Calculated properties

Crystal & Symmetry & System & Method & Remark & Energy quantum of the softest of the three localised iodine vibrations with the host held fixed [meV] & ħω_2 of I in the frozen host (ω_1 ≤ ω_2 ≤ ω_3) [meV] & ħω_max of the three I modes (fixed host) [meV] \\
\hline
platinum dialuminide (PtAl2) & Fm-3m & V_Pt–I complex, nearest neighbors of I: 8 Al & r2SCAN & - & 13 & 13 & 13 \\
platinum (Pt) & Fm-3m & interstitial iodine diffusion, kick-out path with I replacing Pt, rate-limiting saddle point for 3D migration, I 6-fold coordinated by Pt, host Pt shifted off the ideal lattice positions & r2SCAN & run without spin, though r2SCAN would give the crystal moments & 16 & 19 & 36 \\